Computed values

Formula  Case  Theory  Remark  Result
clean Mo(110) surface  reaction C6H5* + H2 → C6H6 + H* at a full inhibitor layer of benzenethiol (bound by PhSH → C6H5* + S* + ½ H2; 2.0 per nm²), 1.54 nm² supercell, gas pressure 10 Pa  transition-state theory on optB88-vdW//r2SCAN+rVV10  r2SCAN+rVV10 missed its lab check on layers' densities and losses; a lower path may exist; the saddle may be that of another motion  Arrhenius activation energy of the reaction from the adsorbed state (250 °C) 0.30 eV; log10 of the rate constant of the reaction from the adsorbed state in s⁻¹ (250 °C) 8.2; log10 of the reverse rate constant in s⁻¹ (250 °C) -3.6; log10 of the reaction probability per collision (250 °C) -4.5
(0001)-oriented LaF3 surface  reaction LaH2* + F* → La vacancy + LaH2F(g) at a top La atom (originally bonded to 9 F), 1.33 nm² surface cell  r2SCAN+rVV10  not checked against measurements  desorption energy of the etch product 6.59 eV